First-principles data

crystal & space group & theory & E_f [eV per atom] \\
\hline
BeB2C2 & Pmmn, #59 & rev-vdW-DF2 & -0.14 \\
CsBaPS4 & Pnma, #62 & r2SCAN & -1.43 \\